First-principles data

compound  symmetry  case  method  net spin on the atom (in its Voronoi cell) [electrons]
monoclinic HfO2  P21/c  Mg on Hf's site next to Sc on Hf's site, charge 0, spin 1/2, about C1 symmetry, nucleus: Hf with 7 O at 2.05 to 2.31 Å, 3.12 Å from the atom with the most spin  DD-PBE0 on HSE06 geometries  -0.005
3C-silicon carbide  -  C_Si–O_C center, 3C polytype, charge +1, spin 1/2, about C3v symmetry, nucleus: C with 3 C at 1.56 Å, part of the defect and with the most spin  r2SCAN on HSE06 geometries  0.435